Computed values

| formula | space group | method | remark | highest zone-center phonon [cm-1] |
|---|---|---|---|---|
| Zr2S3Se | Cm | rVV10 | without LO-TO splitting | 296 |
| InHg<sub>2</sub>RbTe<sub>4</sub> | #23 | PET-OMAD-S+D3(BJ) (machine-learned potential) | doubtful: it relaxed to a cell whose proportions differ from the given one's by over 8%; without LO-TO splitting | 194 |
| Cu<sub>5</sub>Co<sub>9</sub> | #38 | SevenNet-0 (machine-learned potential) | without LO-TO splitting | 254 |
| Nb<sub>2</sub>WTaS<sub>8</sub> | #156 | rVV10 | without LO-TO splitting | 395 |
| Pb<sub>3</sub>In<sub>8</sub> | #12 | PET-OMAD-S (machine-learned potential) | doubtful: it relaxed to a cell whose proportions differ from the given one's by over 8%; without LO-TO splitting | 93 |
| La<sub>2</sub>CaO<sub>4</sub> | #227 | DFT (PBEsol) | without LO-TO splitting | 480 |
| V4W | I4/m | hybrid DFT (HSE06) | without LO-TO splitting | 262 |
| AgNi<sub>3</sub>Co<sub>4</sub> | #10 | EAM (force field) | without LO-TO splitting | 305 |
| Al<sub>2</sub>NiIr<sub>2</sub>MnZr<sub>2</sub> | #115 | hybrid DFT (HSE06) | without LO-TO splitting | 350 |
| BiSnAg | #70 | PET-OMat-S (machine-learned potential) | without LO-TO splitting | 137 |
| ordered Ta<sub>0.375</sub>Nb<sub>0.625</sub> | #155 | MACE-MPA-0 (machine-learned potential) | without LO-TO splitting | 229 |
| Ni<sub>5</sub>Co<sub>4</sub>Ru | #156 | PET-OMat-S (machine-learned potential) | without LO-TO splitting | 288 |
| C<sub>52</sub>H<sub>46</sub>Se<sub>4</sub> | #2 | rVV10 | without LO-TO splitting | 3124 |
| Zn<sub>4</sub>Cd<sub>2</sub>Sc<sub>8</sub>MgLi | #10 | PET-OMat-S (machine-learned potential) | without LO-TO splitting | 351 |
| Sn<sub>3</sub>Al<sub>3</sub>Rh<sub>4</sub>Ir<sub>2</sub> | #47 | DFT (PBEsol) | without LO-TO splitting | 340 |
| Sn<sub>2</sub>Ga<sub>3</sub> | #166 | MACE-MPA-0 (machine-learned potential) | without LO-TO splitting | 147 |